Compound & Case & Method & Remark & ε(+2/+1) − E$_{VBM}$, a-HfO$_{2}$ [eV] \\
\hline
O-deficient site (V_O) with added H close to the a-HfO$_{2}$/a-Al$_{2}$O$_{3}$ interface & depth in a-HfO$_{2}$ = 5.5 Å, relative to interface 1 & TASK & one site in one model; a metastable level in HSE06; the passivant doesn't stay bonded at the defect; includes a wider rearrangement of the stack; its depth differs with its charge; the same calculation in HSE06 missed its lab check & 1.11 \\